DFT results

a single Al adatom at a B step (with a triangular microfacet) of Os(0001) | r²SCAN+rVV10 (remark: this method missed its lab check on barriers) | hopping barrier on the upper terrace 0.284 eV | hopping barrier along the step's foot 0.202 eV | barrier for descending the step by a hop, from its upper edge 0.379 eV | Ehrlich-Schwoebel barrier by a hop (descent saddle less terrace saddle) 0.289 eV
16-formula-unit anatase TiO2 cell containing 1 P_Ti and 1 N_O, most stable configuration found, fully relaxed cell, P1 symmetry, ideal anatase axes with a ≤ b | PBEsol on r²SCAN+rVV10 geometries (remark: not checked against measurements) | mean Born effective charge of O along a -3.13 e | mean Born effective charge of O along b -3.05 e | mean Born effective charge of O along c -2.73 e | mean Born effective charge of N along a -4.00 e | mean Born effective charge of N along b -1.31 e | mean Born effective charge of N along c -3.20 e
Ge on Si's site near the interface of SiO2 on Si0.75Ge0.25(001) strained to Si, d = 1.8 Å from interface 2 into a-SiO2, local coordination 4 × O | r²SCAN (remark: one site in one model; shallow levels aren't counted) | stable charge across the gap of Si0.75Ge0.25 0.00 e
reaction Ni(acac)2* → Ni(acac)* + acac* on Ni/Si-terminated NiSi(111) precovered with 2.6 Si per nm², 1.54 nm² cell, acac: acetylacetonate | harmonic transition-state theory on rev-vdW-DF2 (remark: this method missed its lab check on clean surfaces' barriers; DFT didn't follow the whole path; may be too fast, as any rise to the separated fragments isn't counted) | log10 of the forward rate constant in s⁻¹ (200 °C) 12.1 | log10 of the forward rate constant in s⁻¹ (300 °C) 12.2 | log10 of the forward rate constant in s⁻¹ (400 °C) 12.3 | log10 of the reaction probability per collision from the gas (300 °C) 0.0
shorted thin-film capacitor of wurtzite-structured Ga0.67Sc0.33N(0001) with Hf-terminated HfN(111) as top and bottom electrodes, single-domain film of 8 cation layers, zigzag-chain ordering of the minority cation, NaCl-type HfN coherently strained to the film | r²SCAN+rVV10 (remark: not checked against measurements; an interface reacted; sensitive to the k-mesh) | electric displacement field in the film's middle 115.7 μC/cm²
In-Ga-Zn oxide (amorphous, 3:2:1 metal atomic ratio), Zn atom (bonded to 4 O; 3.71 Å from the defect) at interstitial H (charge +1; as a hydroxyl; nearest metals In at 2.6 Å, In at 2.6 Å, Ga at 2.6 Å, Ga at 2.7 Å and In at 3.0 Å) | HSE06 on r²SCAN geometries (remark: such values missed their lab check; a learned potential made the glass) | quadrupole coupling C_Q of ⁶⁷Zn 18.0 MHz
single-layer MoS2 sheet, etch step O3(g) → O (on 1 S) + O2 (near the surface, with no covalent bond to it) (O3 breaking its O-O bond), lateral cell area of 1.40 nm² | rev-vdW-DF2//r²SCAN+rVV10 (remark: not checked against measurements) | adsorption energy before reaction (negative if bound) -0.25 eV
niobium nitride in P-6m2, hexagonal, migration of the gold interstitial | r²SCAN (remark: not checked against measurements) | migration barrier (within the (001) plane) 2.36 eV | migration barrier (in all three dimensions) 3.26 eV | solution energy at the highest saddle (against bulk Au) 15.57 eV | energy of the true interstitial above the lowest form, where it takes a host atom's site 1.30 eV | migration barrier as a true interstitial, never resting on a host atom's site 1.96 eV
amorphous In-Ga-Zn oxide (In:Ga:Zn = 2:1:3), In atom (bonded to 5 O at 2.11 to 2.32 Å), defect-free, quenched sample 6 | r²SCAN (remark: such values missed their lab check, which had only other elements; a learned potential made the glass) | quadrupole coupling C_Q of ¹¹⁵In 196 MHz | field-gradient asymmetry η 0.84
amorphous SiO2 with 1.4 free OH per nm², ligand transfer O* + Hhfac → O-H* + hfac*, which hands hfac to a top Si atom (originally bonded to 4 O), 1.45 nm² cell | HSE06-D3(BJ)//r²SCAN+rVV10 (remark: not checked against measurements; another Si also takes a fifth neighbour, which the equation doesn't show; one patch of a glass that a learned potential made; the site is in a strained three-membered ring; the surface is metastable, as it has a lower form) | reaction energy (from the separated reactants to the product, in the surface's lowest form found) -1.54 eV
Ga_Si defect near the interface of Si3N4 with the polar faces of GaN, depth 4.0 Å in a-Si3N4 from interface 1 with the Ga face (0001) of GaN, site with 4 N neighbours | HISS (remark: one site in one model; shallow levels aren't counted; its rebonding leaves an atom further out short of a bond) | stable charge with the Fermi level at the VBM of GaN 1 e | stable charge with the Fermi level at the CBM of GaN -1 e
amorphous Ga-Zn oxide (Ga:Zn = 5:1), O atom (bonded to 2 Ga and 1 Zn; 3.79 Å from the defect) at an O vacancy with one H 2.4 Å away (charge -1; as H on metal; the missing O was bonded to 3 Ga; the metals nearest to the vacant site are Ga at 1.5 Å, Ga at 1.7 Å, Ga at 2.1 Å, Ga at 3.1 Å and Zn at 3.4 Å) | r²SCAN (remark: such values missed their lab check; a learned potential made the glass; metals trap two of the electrons) | quadrupole coupling C_Q of ¹⁷O 5.90 MHz | field-gradient asymmetry η 0.53